First-principles data

We ran rVV10 on Fe2InTi (P4/mmm) and found that its calculated VBM–CBM gap is 0.00 eV.

We ran PBEsol on Mg4Se2STe (I-42m) and found that its calculated VBM–CBM gap is 2.36 eV.

When C2HfZr (P4/mmm) is calculated with LDA, the calculated VBM–CBM gap is 0.00 eV.

We ran HSE03 on BaMg2O8P2 (P-3) (biaxially strained by -2% in the (0001) plane) and found that its calculated VBM–CBM gap is 6.49 eV.